First-principles data

PBEsol gives BiCaSbO4 [C2/m] an electron effective mass of 0.62 m0. PBEsol gives InCd2NaS4 [Cm] a cell length a of 15.18 Å, a unit cell dimension b of 4.118 Å, a cell length c of 7.349 Å, a crystallographic density Dx of 3.995 g/cm³, a mean nearest-neighbour distance of 2.488 Å and an angle β between the conventional lattice vectors a and c of 117.4 °. PBEsol gives Sc5Ru [P-1] a Debye temperature from elastic wave velocities of 349.7 K. SevenNet-l3i5 (machine-learned potential) predicts that ordered Zr0.25Ti0.75Pd3 [P-3m1] has a volume of 15.5 Å³/atom.